Computed values

An O atom (bonded to 1 H at 0.96 Å, 1 Zn at 1.99 Å, 1 In at 2.17 Å and 1 Hf at 2.36 Å; bonded to the added H; 0.1 Å into the amorphous InGa3Zn2O8 from the interface) at a Ga vacancy with added 2 H (charge +2; spin moment 1 μB; 2.3 Å into the amorphous InGa3Zn2O8 from the interface) in a stack of all-amorphous HfO₂-on-InGa₃Zn₂O₈ stack was studied in r²SCAN ΔSCF on HSE06 geometries (remark: atoms' shifts narrowly missed their lab check; one small model of the interface; the mean of any spin-split line; includes a wider rearrangement of the stack; an unsure alignment; atoms move off their sites; the passivant doesn't stay bonded at the defect), where its defect-induced shift in the O 1s binding energy of the same atom equals 2.36 eV.

Substitutional Fe on the C site in Si₂CN₄ (Aea2) was studied in DFT-r2SCAN (remark: this charge state isn't settled), where its iron Bader net charge at a total defect charge of +1 equals 1.48 e, its iron Bader net charge at a total defect charge of 0 equals 1.42 e, its iron Bader net charge at a total defect charge of -1 equals 1.37 e and its iron Bader net charge at a total defect charge of -2 equals 1.15 e.

Within ωB97M-V/SMD//B3LYP-D4, H₃O⁺-assisted Si–O bond scission by HF in the aluminum silicate cluster Si(OH)₃-OAl(OH)₂(H₂O) in water (1 M pre-complexed etchant, +3 explicit H2O, associative route) (remark: this method missed its lab check; includes the metal's uptake of water; the metal may hold too few waters; forms with a further bridge, which can be much lower, were left out) is found to have a ΔGPC relative to isolated reactants (T = 25 °C) of -50.6 kJ/mol.

W diffusion via vacancies in Al₃Ni₂ (P3̄m1) (substitutional on the Al site, paired with V_Al) was studied in DFT-r2SCAN, where its Bader charge on W in the most stable configuration equals 0.33 e, its magnetic moment of W in the lowest-energy state equals 0 μ_B, its defect relaxation volume in the ground state equals -2.4 Å³, its shortest W–Ni interatomic distance in the most stable configuration equals 2.41 Å and its shortest W–Al interatomic distance in the most stable configuration equals 2.78 Å.

the gas-phase oxidative addition Ru(cymene) + CH3OH → RuH(cymene)(CH3O) (cymene: p-cymene) was studied in r²SCAN-D4//ωB97X-D3(BJ) (ωB97X-V for some structures) (remark: the same calculation in ωB97M-V missed its lab check on activation energies), where its enthalpy barrier at 298 K with respect to the free reactants on the singlet potential energy surface equals -42.8 kJ/mol.

The etch step (*N)2SiF2 + HF(g) + H2O(g) → (*N)SiF3 + *NH + H2O(g) (HF breaking the Si-N back bond, with H2O as the proton's relay; once the site has reacted with 1 HF) on a-Si₃N₄ surface model with 4.3 NH₂ sites and 4.3 NH sites per nm² (reacting Si: initial d(Si-F) = 1.59, 1.60 Å, d(Si-N) = 1.71, 1.73 Å, 1.71 Å bond broken, 1.16 nm² supercell) was studied in r²SCAN+rVV10 (remark: not checked against measurements; a better way to the gas may need less; its edge-sharing tetrahedra may be unusually reactive; one patch of a glass that a learned potential made; one site of one small amorphous model; the surface is metastable, as it has a lower form), where its E_des of the gaseous product equals 0.47 eV.

Within r²SCAN-D4//ωB97X-D3(BJ), the pre-reaction complex of the gas-phase protolysis SiF(OCH₃)₃ + HF → SiF₂(OCH₃)₂ + CH₃OH (calculated as a singlet) (remark: not checked against measurements) is found to have a 298 K enthalpy referenced to the isolated reactants of -36.1 kJ/mol.

the gas-phase dissociative ionization e⁻ + CoEt(CO)4 → CoEt(CO)3⁺ + CO + 2 e⁻ was studied in r²SCAN-D4//ωB97X-D3(BJ) (remark: not checked against measurements; the double hybrid and the other functionals disagree), where its thermodynamic energy threshold E_thr at 0 K equals 8.70 eV.

Within DFT-HSE06, K on Si's site in ZrSiO4 (I41/amd) (with the pure elements as reservoirs) (remark: not checked against measurements) is found to have a formation energy ΔEf with the Fermi level at the center of the bandgap of 11.22 eV, a preferred defect charge q with the electron chemical potential at mid-gap of -3 e, an E_form at the VBM (q = +2) of 8.55 eV, an E_form at the VBM (q = +1) of 10.25 eV, an E_form at the VBM (q = 0) of 12.46 eV and an E_form at the VBM (q = -1) of 14.74 eV.

Substitutional F on the O site complexed with an interstitial H atom in hexagonal GeO₂ (charge +1, spin 1/2, about C1 symmetry, nucleus: O with 2 Ge at 1.76 Å, 1.76 Å from the atom with the most spin) was studied in DFT-HSE06 (remark: this charge is never the stable one), where its isotropic ¹⁷O hyperfine constant A_iso equals -56.5 MHz, its ¹⁷O anisotropic HFCC A_aniso (A∥ = A_iso + 2A_aniso) equals -19.4 MHz, its e²qQ/h for ¹⁷O equals -6.58 MHz, its asymmetry of the EFG tensor equals 0.88, its integrated spin magnetization in the atom's Voronoi volume equals 0.110 electrons and its atomic s spin population ρs (PAW sphere) equals 0.007 electrons.

Interstitial H (charge +1; 1.3 Å into the amorphous SiO2 from the interface; nearest its centre are H at 0.0 Å, O at 1.0 Å and Si at 2.3 Å) in a stack of monoclinic HfO₂(001) film on an amorphous SiO₂ substrate was studied in PBEsol on HSE06 geometries (remark: atoms' shifts narrowly missed their lab check; one small model of the interface), where its defect-induced O 1s BE shift without final-state effects (one atom 3.3 Å from the defect center, 3rd highest signed value of the 3 site types there) equals 0.24 eV, its initial-state O 1s core-level shift (CLS) in binding energy due to the defect for a single atom at 3.3 Å from its centre (2nd highest in value of 3 inequivalent sites there) equals 0.30 eV, its defect-induced ΔEB(O 1s) (initial state, one atom 3.3 Å from the defect center, highest of 3 distinct values there) equals 0.42 eV, its defect-induced initial-state O 1s core-level shift for one atom 3.4 Å from the defect center equals 0.66 eV, its initial-state contribution to the defect-induced O 1s binding-energy shift ΔEB of an individual atom 3.7 Å from the defect center (algebraically lower of 2 distinct shifts at that distance) equals 0.31 eV and its initial-state ΔBE(O 1s) due to the defect (single atom, higher ΔBE of 2 site types 3.7 Å from defect center) equals 0.38 eV.

B on Al's site next to interstitial N in wurtzite AlN (P63mc) (charge +2, spin 1/2, about Cs symmetry, nucleus: N with 2 N at 1.40 to 1.41 Å and 1 B at 1.45 Å, part of the defect and with the most spin) was studied in PBEsol on HSE06 geometries, where its a_iso(¹⁴N) equals 21.1 MHz, its ¹⁴N anisotropic hyperfine constant b (A∥ = a + 2b) equals 29.9 MHz, its CQ(¹⁴N) equals 4.23 MHz and its integrated spin magnetization in the atom's Voronoi volume equals 0.479 electrons.